1. Al3Ru4Fe (P4/mmm): DFT (r2SCAN) net magnetic moment μ 0.00 μB/atom